Computed values

Calculations on Cu2BeSiTe4 (I-42m, no. 121) with HSE06 hybrid DFT yield a calculated least direct gap of 1.06 eV and a calculated band gap with spin-orbit coupling of 0.60 eV. With PBE0, we obtain for NaErF4 (I4_1/amd, no. 141) (remark: 4f levels left out) a calculated least direct gap of 9.92 eV. Calculations on K2MnV4O12 (P2_1/c, no. 14) with r²SCAN+U yield a calculated least direct gap of 1.67 eV. With HSE06 hybrid DFT, we obtain for K2GdCl5 (Pnma, no. 62) a calculated least direct gap of 6.13 eV and a calculated band gap with spin-orbit coupling of 5.90 eV. When CaI2 (P-3m1) is measured, the density is 4 g/cm³ (298 K). Calculations on CaI2 (P-3m1, no. 164) with HSE06+D3 yield a calculated least direct gap of 5.24 eV, a density of 4.27 g/cm³ and an energy above competing phases of -694 meV/atom. In the lab, SrCu2GeSe4 (Ama2) shows a density of 5.279 g/cm³ (orthorhombic, single crystal, from X-ray cell). Calculations on SrCu2GeSe4 (Ama2, no. 40) with r²SCANh yield a calculated least direct gap of 1.76 eV, a density of 5.25 g/cm³ and an energy above competing phases of -6 meV/atom. Calculations on Rb5AuI4 (I4/mmm, no. 139) with HSE06 hybrid DFT yield a calculated least direct gap of 3.52 eV. With HSE06 hybrid DFT, we obtain for Li5BiS4 (Immm, no. 71) a calculated least direct gap of 2.70 eV and a density of 3.26 g/cm³.